Computed values

| formula | space group | case | method | remark | net magnetic moment μ [μB/atom] |
|---|---|---|---|---|---|
| Ba2MnO2S4U | I4/mmm | - | GGA-PBEsol | - | 0.50 |
| CdI4V | C2/m | two-dimensional structure, thickness 1 layer | HSE06+D3 | - | 0.50 |
| CoCu3 | R-3m | - | r²SCAN | - | 0.42 |
| NpAsS | P4/nmm | (100) surface, 5.7 Å film | GGA-PBEsol | - | 1.11 |
| Cs2IrClBr5 | I4mm | - | r²SCAN+D3(BJ)-ATM | - | 0.11 |
| GeMnRhTi | - | slab cut parallel to the (110) plane, thickness ≈ 13 Å, Si substituted for the outermost Ge | r²SCAN | doubtful | 0.21 |
| CuMn3O4 | Fmmm | - | rMS-RPBEl | - | 1.27 |
| Co2InNi2Sb | P-6m2 | - | GGA-PBEsol | not the ground state | 0.36 |
| Cu5Ni2Pt(100) slab | I4/mmm | slab thickness = 5.4 Å | HISS | - | 0.24 |
| Mn2ZrGe2 | - | (100) film, about 8 Å thick (on the ordered crystal's own axes), with Ni for the outermost Mn | AM05 | - | 0.41 |
| Co2NiRu(11-20) slab | R3m | slab thickness = 7.6 Å | HSE | doubtful: the run may have ended in a false, metastable or unconverged electronic or spin state | 1.51 |
| CsCuF3(100) slab | P4/mbm | slab thickness = 6.4 Å | EV93 | - | 0.06 |